Calculated properties

crystal & symmetry & system & method & remark & result \\
\hline
TiO$_{2}$(B) & - & (001) biaxial strain, ε = +1.6% & LDA & - & total energy per atom referenced to zero strain 7.224 meV per atom; ⟨σ$_{∥}$⟩ (tension positive) 6.100 GPa \\
MnNi & Amm2 & +1% uniaxial strain along [010] & MEAM (force field) & - & total energy per atom referenced to zero strain 0.624 meV per atom; applied uniaxial stress (σ > 0 for tension) 1.664 GPa \\
MnBi$_{2}$Te$_{4}$ & - & two-dimensional (2D) nanosheet, both in-plane lattice constants changed by +1.6% & SevenNet-0 (machine-learned potential) & - & total energy per atom referenced to zero strain 2.645 meV per atom; mean in-plane stress (σ$_{xx}$ + σ$_{yy}$)/2 (negative in compression) 1.103 N/m \\
Ti2CO2 & I-4m2 & -1.2% biaxial strain in the (110) plane & PET-OMat-S+D3(BJ) (machine-learned potential) & - & total energy per atom referenced to zero strain 1.470 meV per atom; ⟨σ$_{∥}$⟩ (tension positive) -1.628 GPa \\
ordered In0.25Ga0.25Al0.5N & Pm, No. 6 & +1% (001) biaxial strain & PET-OMat-S (machine-learned potential) & - & total energy per atom referenced to zero strain 2.420 meV per atom; ⟨σ$_{∥}$⟩ (tension positive) 3.168 GPa \\
CdFeOS & R3m, No. 160 & uniaxially strained by -1.5% along [0001] & PET-OMat-S (machine-learned potential) & doubtful: it relaxed to a cell whose proportions differ from the given one's by over 8% & total energy per atom referenced to zero strain 1.337 meV per atom; applied uniaxial stress (σ > 0 for tension) -1.773 GPa \\
omega-phase Ti & - & (10-10) biaxial strain, ε = +1% & MEAM (force field) & - & total energy per atom referenced to zero strain 1.487 meV per atom; ⟨σ$_{∥}$⟩ (tension positive) 1.522 GPa \\
WS$_{2}$ & P6$_{3}$/mmc, No. 194 & uniaxially strained by +3% along [11-20] & GFN1-xTB (tight binding) & - & total energy per atom referenced to zero strain 8.525 meV per atom; applied uniaxial stress (σ > 0 for tension) 5.142 GPa \\